Simulation summary

Crystal & System & Method & Remark & Result \\
\hline
Cl solute at the Σ9(221)[1$\bar{1}$0] STGB in fcc Cu & substituting on the most compressed Cu site, one solute atom per 0.77 nm² & r2SCAN & this method missed its lab check; the solute relaxes over 1 Å off that site & segregation energy relative to a substitutional site in bulk Cu (negative = favorable segregation) -0.07 eV \\
Sn at the coincidence interface of Cu(111) with N-terminated TiN(111) & substituting on the most compressed Cu site, one solute atom per 0.66 nm², matched at 4:3 surface cells, rotated by 30°, TiN strained by -2.4% and -2.4% & r2SCAN & not checked against measurements; an idealized interface, with no sites tried inside the TiN & segregation energy relative to a substitutional site in bulk Cu (negative = favorable segregation) 0.57 eV \\
Ag at the Cu(111)/N-terminated wurtzite AlN(000$\bar{1}$) coincidence interface & one solute atom per 0.72 nm², matched at 13:9 surface cells, rotated by 13.9°, AlN strained by -2.2% and -2.2% & RPBE & not checked against measurements; an idealized interface, with no sites tried inside the AlN & impurity segregation energy from substitutional solution in bulk copper, energetically most favourable site (negative if bound) -0.24 eV \\
S at the coincidence interface of Cu(111) with N-terminated WC-type TaN(0001) & substituting on the most open Cu site, one solute atom per 0.66 nm², matched at 4:3 surface cells, rotated by 30°, TaN strained by -0.6% and -0.6% & r2SCAN & not checked against measurements; an idealized interface, with no sites tried inside the TaN & segregation energy relative to a substitutional site in bulk Cu (negative = favorable segregation) 0.27 eV \\
ruthenium segregated at the Cu(111)∥C-terminated 3C-SiC($\bar{1}$$\bar{1}$$\bar{1}$) coincidence interface & one solute atom per 0.72 nm², matched at 13:9 surface cells, rotated by 13.9°, SiC strained by -1.4% and -1.4% & r2SCAN & not checked against measurements; an idealized interface, with no sites tried inside the SiC & impurity segregation energy from substitutional solution in bulk copper, energetically most favourable site (negative if bound) -0.17 eV \\
Al at the Cu(111)/Ru(0001) coincidence interface & substituting for Cu 3.2 Å from the interface plane, one solute atom per 0.72 nm², matched at 13:12 surface cells, rotated by 16.1°, Ru strained by -2.7% and -2.7% & r2SCAN & not checked against measurements; an idealized interface, with no sites tried inside the Ru & segregation energy relative to a substitutional site in bulk Cu (negative = favorable segregation) -0.04 eV \\